Simulation summary

[r2SCAN] PtRuY2 (P4/mmm), (001) face, terminated by a half layer of Pt over Y: directionally averaged tensile surface stress = 0.9 N/m
[r2SCAN] rutile TiO2 (P42/mnm), (100) surface, ending in O over Ti: directionally averaged tensile surface stress = -0.1 N/m
[r2SCAN] Mg3OSc6 (R-3m), (10-11) face, terminated by a half layer of O over ScMg2: directionally averaged tensile surface stress = -0.1 N/m
[r2SCAN] CaMg2Ag (Cmcm), (001) surface, ending in Mg over CaAg: directionally averaged tensile surface stress = 0.3 N/m
[r2SCAN] fluorite-type PtSn2, (100) face, terminated by a half layer of Pt over 2 Sn: directionally averaged tensile surface stress = 0.0 N/m
[r2SCAN] Ba3O6Y2 (I4/mmm), (001) face, terminated by O over Ba: directionally averaged tensile surface stress = 1.3 N/m
[r2SCAN] SrAuAl2 (Cmcm), (100) surface, ending in SrAuAl2 over SrAuAl2: directionally averaged tensile surface stress = 0.6 N/m
[r2SCAN] α-MgNa2Pb, (10-11) face, terminated by Na over NaMg: directionally averaged tensile surface stress = 0.3 N/m
[r2SCAN] Ca2HfS4 (Cmmm), (201) face, terminated by S over Ca2HfS2: directionally averaged tensile surface stress = 0.5 N/m
[r2SCAN] HfMnRhZr (P4mm), (100) face, terminated by a half layer of HfZr over MnRh: directionally averaged tensile surface stress = 1.5 N/m
[r2SCAN] O12Sc6W (R-3), (0001) face, terminated by 3 O over 3 O and 3 Sc: directionally averaged tensile surface stress = 3.0 N/m
[r2SCAN] ordered Ta0.5Nb0.5O2 (C2/m), (100) face, terminated by O over Nb: directionally averaged tensile surface stress = -0.3 N/m
[r2SCAN] HoCoGe2 (Cmcm), (010) surface, ending in Ge over Ho: directionally averaged tensile surface stress = 0.7 N/m
[r2SCAN] CNZr4 (I41md), (110) face, terminated by 2 Zr over CN: directionally averaged tensile surface stress = 4.5 N/m
[r2SCAN] Nb6SbTe (Pm-3), (110) face, terminated by a half layer of SbTe over 2 Nb: directionally averaged tensile surface stress = 2.6 N/m
[r2SCAN] YTiGe (P4/nmm), (001) surface, ending in Y over Ge: directionally averaged tensile surface stress = 1.4 N/m